Computed values

β1-Cu3Al (#225), uniaxially strained by +0.75% along [111] / r²SCAN+D3(BJ) / average volume per atom: 12 A^3/atom